formula & space group & theory & cell volume per atom [Å^3/atom] \\
\hline
ordered Mg0.2Zn0.8O & R3m & DFT-PBE & 12.3 \\
LiOsCa2O6 & Fm-3m & DFT-PBEsol & 11.0 \\